Calculated properties

Within transition-state theory on ωB97M-V//r2SCAN+rVV10, the reaction Mo(CO)6 → Mo(CO)5* + CO at a full inhibitor layer of HCOOH (bound by HCOOH + OH* → CHO2* + H2O; 4.1 per nm²), less one molecule per cell, on amorphous SiO2 with 4.1 OH per nm² (1.45 nm² cell, gas at 10 Pa) (remark: not checked against measurements; one patch of a glass that a learned potential made; the slab has a lower form; with estimated vibrations) is found to have a log10(k/s⁻¹) from the adsorbed state at 250 °C of -4.3.

The reaction N-[C3H7Cl2Si]* + HfCp(NMe2)3 → N-Hf(C5H5)(NMe2)2* + [C3H7Cl2Si]NMe2 (HfCp(NMe2)3 = (cyclopentadienyl)tris(dimethylamido)hafnium) at a full inhibitor layer of trichloro(propyl)silane (bound by Si(nPr)Cl3 + H* → SiC3H7Cl2* + HCl; 2.6 per nm²) on amorphous Si3N4 with 4.3 NH2 and 4.3 NH per nm² (1.16 nm² cell, gas at 10 Pa) was studied in transition-state theory on HSE06-D3(BJ)//r2SCAN+rVV10 (remark: not checked against measurements; from a constrained structure, not a true saddle; its edge-sharing tetrahedra may be unusually reactive; one patch of a glass that a learned potential made; the slab has a lower form; with estimated vibrations), where its log10(k/s⁻¹) from the adsorbed state at 250 °C equals -59.5.

The reaction O-H* + Hf(NEtMe)4 → O-Hf(NEtMe)3* + HNEtMe (Hf(NEtMe)4 = tetrakis(ethylmethylamido)hafnium) at a full inhibitor layer of butylphosphonic acid (bound by BuPO3H2 + OH* → PC4H10O3* + H2O; 3.3 per nm²), less one molecule per cell, on OH-terminated amorphous HfO2 (6.7 OH nm⁻²) (10 Pa gas pressure, 1.19 nm² cell) was studied in transition-state theory on rev-vdW-DF2//r2SCAN+rVV10 (remark: not checked against measurements; one patch of a glass that a learned potential made; with estimated vibrations), where its log10(k/s⁻¹) from the adsorbed state at 250 °C equals 2.9.

The reaction [C2H5O]* + Ru(EtCp)2 → EtCp* + [C2H5O]Ru(EtCp) (Ru(EtCp)2 = bis(ethylcyclopentadienyl)ruthenium) at a full inhibitor layer of ethanol (bound by EtOH + OH* → C2H5O* + H2O; 5.4 per nm²), less one molecule per cell, on OH-terminated amorphous Al2O3 (7.2 OH nm⁻²) (10 Pa gas pressure, 1.11 nm² cell) was studied in transition-state theory on rev-vdW-DF2//r2SCAN+rVV10 (remark: not checked against measurements; a higher saddle may lie on the way; from a constrained structure, not a true saddle; one patch of a glass that a learned potential made; the products lie above the transition state; the slab has a lower form; with estimated vibrations), where its log10(k/s⁻¹) from the adsorbed state at 250 °C equals -29.0.